Simulation summary

We ran HSE06 hybrid DFT on interstitial H in a stack of monoclinic HfO₂(010) sandwiched between TiN(001) electrodes (electrode side of interface 1, 3.1 Å from the interface, 9.4×10¹³ /cm²) (remark: one site in one model; not checked against measurements) and found that its E_f at the electrode's EF (H₂ molecule reference) is 2.38 eV.